DFT results

monoclinic Fe2Pt4Ni3 in C2/m
functional: EAM (force field)
wavenumber of the lowest-lying optical phonon at the Brillouin zone centre (negative if imaginary): 62.53 1/cm

CoTeMoO6, sheet
functional: r²SCAN
E_vac − E_CBM: 4.84 eV

monoclinic AuCuSeS3 in P2_1/m
functional: r2SCAN+rVV10
heat of formation: -0.15 eV/atom

monoclinic MoNb2AlC3 in Cm
functional: PBEsol
calculated band-gap energy: 0.00 eV

2H-molybdenum(IV) telluride, germanium dopant on a molybdenum site, 1 in 8
functional: rev-vdW-DF2
remark: doubtful: the moment doesn't fit the electron count, so bands are partly filled on this k-mesh
calculated highest occupied to lowest unoccupied eigenvalue gap: 0.000 eV

Ba3Pd3Cu, (001) film, about 15 Å thick (on the ordered crystal's own axes), with Rh for the outermost Pd
functional: HSEsol+SOC
calculated band-gap energy: 0.00 eV

hexagonal Ta2Nb5N7 in P-6m2
functional: PBEsol
G_Hill: 235.4 GPa
modulus of elasticity (Hill average): 575.1 GPa
single-crystal elastic constant C11: 622.1 GPa
single-crystal elastic constant C12: 219.0 GPa
single-crystal elastic constant C13: 151.4 GPa

monoclinic Cu3Ag6Pd3Sn4 in Cm
functional: optB88-vdW
calculated band-gap energy: 0.00 eV